Calculated properties

At the rVV10 level, trigonal Tl₂Ga₂S₃Te (No. 156) (at 1 GPa) shows a volume of 27.2 Å³ per atom. At the DFT (PBEsol) level, rhombohedral indium aluminum arsenide In₃AlAs₄ (No. 160) (uniaxial strain ε = +0.8% along [112̄0]) shows a ΔE vs. the undeformed cell of 0.396 meV atom⁻¹ and a uniaxial stress (tension positive) of 0.598 GPa. According to rSCAN, tetragonal BaAuAl₆ intermetallic (No. 123) has an average DOS within approximately ±0.2 eV of the Fermi level of 0.248 states/eV per atom. At the DFT (r2SCAN) level, BeHg4SSe4 (R3m) shows a lowest Γ-point phonon frequency excluding acoustic modes (imaginary reported as negative) of 14.55 cm^-1. According to DFT-LDA, cubic Zr₆CuSn intermetallic (No. 200) has an average DOS within approximately ±0.2 eV of the Fermi level of 0.638 states/eV per atom. At the PET-OMat-S (machine-learned potential) level, tetragonal Ga₂GeTe (No. 122) (+1% isotropic strain within the (001) plane) (remark: without LO-TO splitting) shows a maximum zone-center phonon frequency (no LO-TO splitting) of 267 cm^-1. According to r2SCAN+D3(BJ), monoclinic Hf₂PtSe₃STe₂ (No. 8) (+2% isotropic strain within the (001) plane) (remark: without LO-TO splitting) has a maximum zone-center phonon frequency (no LO-TO splitting) of 346 cm^-1. According to AM05, tetragonal Sc₃Ga intermetallic (No. 139) has a calculated E_gap of 0.00 eV. According to hybrid DFT (HSE06), rhombohedral SrPd₂Zn intermetallic (No. 166) has a formation energy from the elements of -0.72 eV atom⁻¹. At the DFT (PBEsol) level, Ta3CN2 (Amm2) shows a volume of 11.5 Å³ per atom. According to DFT (PBEsol), rhombohedral magnesium silicide MgSi₂ (No. 166) (same cell size and shape as MgGe₂) has an average DOS within approximately ±0.2 eV of the Fermi level of 0.296 states/eV per atom, an average band velocity magnitude at EF of 7.227 10⁵ m/s, a direction-averaged Drude plasma frequency of 4.763 eV, a ħω_p,ab of 4.060 eV, a Drude plasma energy ħω_p along the c axis of 5.924 eV and a directionally averaged resistivity–mean free path product of 17.45 10⁻¹⁶ Ω m². At the r2SCAN+D3(BJ)-ATM+SOC level, trigonal hafnium tungsten oxide HfW₂O₈ (No. 164) shows a volume of 16.1 Å³ per atom. According to DFT (r2SCAN), tetragonal Ag₂CdGeS₄ (No. 121) (same cell size and shape as Ag₂CdSnS₄) (remark: without LO-TO splitting) has a maximum zone-center phonon frequency (no LO-TO splitting) of 341 cm^-1. At the DFT-LDA level, As4S3O (P1) (+3% biaxial strain in the (001) plane, other dimensions held) shows a ΔE vs. the undeformed cell of 11.42 meV atom⁻¹ and an average of the two in-plane principal stresses (tension taken as positive) of 2.847 GPa. According to hybrid DFT (HSE06), Mg5Co (P4/mmm) has a B0 of 49 GPa. At the HSE06+D3 level, NOBrF4 (I4cm) (at 3 GPa) (remark: doubtful: two programs disagree under rVV10) shows a length of lattice vector c of 10.34 Å. According to HLE17, orthorhombic LuTaN₂O (No. 26) has a direction-averaged hole mass mh (harmonic mean) of 0.739 m_0. According to DFT (PBEsol), orthorhombic SnSi₄C (No. 44) (at 8 GPa) has an average DOS within approximately ±0.2 eV of the Fermi level of 0.226 states/eV per atom. According to DFT (r2SCAN), tetragonal yttrium ruthenium silicide Y₂RuSi (No. 123) has a volume of 20.7 Å³ per atom. At the DFT (PBEsol) level, InNiVBr6 (P312) (remark: not the ground state; without LO-TO splitting) shows a maximum zone-center phonon frequency (no LO-TO splitting) of 242 cm^-1. At the DFT (PBEsol) level, monoclinic chromium gold selenide CrAuSe₄ (No. 10) shows a magnetization M of 0.00 μB/atom. At the SevenNet-l3i5 (machine-learned potential) level, rhombohedral SnB₂TiO₆ (No. 148) (remark: without LO-TO splitting) shows a maximum zone-center phonon frequency (no LO-TO splitting) of 1150 cm^-1. At the DFT (PBEsol) level, tetragonal vanadium nickel silicide VNi₂Si₃ (No. 115) (remark: without LO-TO splitting) shows a maximum zone-center phonon frequency (no LO-TO splitting) of 379 cm^-1. At the evGW@r2SCAN level, orthorhombic SiH₃Br (No. 36) shows a calculated lowest direct bandgap of 8.900 eV.